Simulation summary

formula; symmetry; method; energy of formation [eV/atom]
monoclinic SnZrPbSrO6; #6; PBE; -2.34